| Formula | System | Theory | Remark | Energy relative to the polar orthorhombic Pca2_1 phase [meV per formula unit] |
|---|---|---|---|---|
| antipolar orthorhombic (Pbca) ZrO2 with Ce on 12.5% of the cation sites | stress-free, one quasi-random Zr28Ce4O64 cell | LDA | not checked against measurements | -3.4 |
| monoclinic (P21/c) ZrO2 with Mg on 9.38% of the cation sites and compensating vacancies on 4.69% of the O sites | stress-free, one quasi-random Zr29Mg3O61 cell | LDA | not checked against measurements; a more distorted form of the stress-free polar phase is lower | -29.1 |
| monoclinic HfO2 (P21/c) with uncompensated O vacancies on 1.56% of O sites | stress-free, Hf32O63 cell | LDA | not checked against measurements | -43.8 |
| antipolar orthorhombic (Pbca) ZrO2 with Y on 12.5% of the cation sites and Ta on 12.5% of the cation sites | stress-free, one quasi-random Zr24Y4Ta4O64 cell | r²SCAN+rVV10 | not checked against measurements | -12.3 |
| antipolar orthorhombic (Pbca) Hf0.5Zr0.5O2 with La on 6.25% of the cation sites, Si on 3.12% of the cation sites and compensating vacancies on 1.56% of the O sites | stress-free, one quasi-random Zr15Hf14La2SiO63 cell | r²SCAN+rVV10 | not checked against measurements | -4.1 |
| tetragonal HfO2:Sn (P42/nmc, Sn at 18.8% of cations) | stress-free, one quasi-random Hf26Sn6O64 cell | PBEsol | the same calculation in r2SCAN+rVV10 missed its lab check; the tetragonal cell is distorted, and is tetragonal only on average | 49.5 |
| tetragonal (P42/nmc) Hf0.5Zr0.5O2 with Sn on 18.8% of the cation sites | stress-free, one quasi-random Hf13Zr13Sn6O64 cell | HSE06 on r²SCAN+rVV10 geometries | the same calculation in r2SCAN+rVV10 missed its lab check | 34.1 |
| 6.25% Si-substituted monoclinic HfO2, P21/c, with dopant layers occupying successive neighbouring cation planes perpendicular to c of the polar phase | stress-free, Hf30Si2O64 cell | LDA | not checked against measurements | -41.4 |